Calculated properties

WMoSe2Te2, neutral Te vacancy in a sheet, 36-atom cell by HSE06 => thickness between the outermost atoms 3.848 angstrom, avg. 1NN radial relaxation around the defect (+ outward, − inward) -0.066 angstrom, max. displacement of host atoms 0.192 angstrom
(100)-oriented orthorhombic SnLa3Sb2 surface (Immm), 9.0-Å-thick slab by PET-MAD-S 1.6 (machine-learned potential) => surface energy 0.93 J/m2
tetragonal NiRuY2 (P4/mmm) by SevenNet-0 (machine-learned potential) => second-order elastic constant C44 20.32 GPa, VRH Poisson's ratio 0.392, polycrystalline longitudinal sound velocity 4.439 km s⁻¹, polycrystalline shear wave velocity 1.874 km s⁻¹, θD from elastic constants 233.2 K
(110)-oriented tetragonal CrWB2 surface (I41md), 4.3-Å-thick slab by r2SCAN => avg. NN distance rNN 1.961 angstrom, slab thickness d between the centres of the outermost atoms 2.744 angstrom, closest atom–atom distance 1.729 angstrom